r²SCAN predicts that BiPdSb [No. 198] has a ⟨V_Bader⟩(Pd) of 20.5 Å³, a ⟨V_Bader⟩(Bi) of 27.0 Å³ and a ⟨V_Bader⟩(Sb) of 26.1 Å³.

r2SCAN+rVV10 predicts that BaInBi2 [P4/mmm] has a ⟨V_Bader⟩(Ba) of 26.5 Å³, a ⟨V_Bader⟩(In) of 29.7 Å³ and a ⟨V_Bader⟩(Bi) of 37.1 Å³.

r²SCAN predicts that CrMn2NSn [No. 123] has a ⟨V_Bader⟩(Cr) of 11.7 Å³, a ⟨V_Bader⟩(Mn) of 11.6 Å³, a ⟨V_Bader⟩(Sn) of 23.9 Å³ and a ⟨V_Bader⟩(N) of 10.6 Å³.

r²SCAN predicts that CaMn2O6S2Sr4 [No. 115] has a ⟨V_Bader⟩(Sr) of 16.7 Å³, a ⟨V_Bader⟩(Ca) of 15.2 Å³, a ⟨V_Bader⟩(Mn) of 8.6 Å³, a ⟨V_Bader⟩(O) of 13.7 Å³ and a ⟨V_Bader⟩(S) of 35.1 Å³.

r²SCAN predicts that AuPdPuRh [No. 47] has a ⟨V_Bader⟩(Pu) of 17.5 Å³, a ⟨V_Bader⟩(Rh) of 17.4 Å³, a ⟨V_Bader⟩(Pd) of 16.9 Å³ and a ⟨V_Bader⟩(Au) of 19.5 Å³.

r²SCAN gives AsZnZr2 [No. 38] a ⟨V_Bader⟩(Zr) of 16.2 Å³, a ⟨V_Bader⟩(Zn) of 18.5 Å³ and a ⟨V_Bader⟩(As) of 23.4 Å³.

r2SCAN+rVV10 gives C10H10BrClN2OS [No. 2] a ⟨V_Bader⟩(C) of 9.4 Å³, a ⟨V_Bader⟩(H) of 5.3 Å³, a ⟨V_Bader⟩(O) of 17.2 Å³, a ⟨V_Bader⟩(N) of 13.9 Å³, a ⟨V_Bader⟩(S) of 28.5 Å³ and a ⟨V_Bader⟩(Br) of 36.1 Å³.

r²SCAN predicts that CoNi3Sc4 [No. 123] has a ⟨V_Bader⟩(Sc) of 10.8 Å³, a ⟨V_Bader⟩(Co) of 20.4 Å³ and a ⟨V_Bader⟩(Ni) of 20.4 Å³.

r²SCAN predicts that Mn2Na3Se6U [No. 12] has a ⟨V_Bader⟩(Na) of 9.5 Å³, a ⟨V_Bader⟩(Mn) of 12.8 Å³, a ⟨V_Bader⟩(U) of 19.5 Å³ and a ⟨V_Bader⟩(Se) of 34.6 Å³.

r2SCAN+rVV10 gives AlBaBrCl4 [No. 12] a ⟨V_Bader⟩(Ba) of 27.3 Å³, a ⟨V_Bader⟩(Al) of 4.5 Å³, a ⟨V_Bader⟩(Br) of 44.1 Å³ and a ⟨V_Bader⟩(Cl) of 34.6 Å³.

r2SCAN+rVV10 gives KPaSe4 [Cmme] a ⟨V_Bader⟩(K) of 22.5 Å³, a ⟨V_Bader⟩(Pa) of 19.5 Å³ and a ⟨V_Bader⟩(Se) of 31.4 Å³.

r²SCAN predicts that LaMgGa2Al2 [P-3m1] has a ⟨V_Bader⟩(La) of 24.2 Å³, a ⟨V_Bader⟩(Mg) of 6.5 Å³, a ⟨V_Bader⟩(Ga) of 28.9 Å³ and a ⟨V_Bader⟩(Al) of 17.7 Å³.

r²SCAN predicts that Cu4Ni4Pt [No. 139] has a ⟨V_Bader⟩(Ni) of 10.8 Å³, a ⟨V_Bader⟩(Pt) of 16.7 Å³ and a ⟨V_Bader⟩(Cu) of 10.8 Å³.

r²SCAN gives Ba2Ga5Ge3 [No. 115] a ⟨V_Bader⟩(Ba) of 26.2 Å³, a ⟨V_Bader⟩(Ga) of 21.4 Å³ and a ⟨V_Bader⟩(Ge) of 23.3 Å³.

r2SCAN+rVV10 predicts that PbBi6S10 [R-3m] has a ⟨V_Bader⟩(Pb) of 23.7 Å³, a ⟨V_Bader⟩(Bi) of 22.4 Å³ and a ⟨V_Bader⟩(S) of 28.6 Å³.

r²SCAN predicts that Rh5Zn2SiB2 [P4/mbm] has a ⟨V_Bader⟩(Rh) of 15.1 Å³, a ⟨V_Bader⟩(Zn) of 10.8 Å³, a ⟨V_Bader⟩(Si) of 10.1 Å³ and a ⟨V_Bader⟩(B) of 6.7 Å³.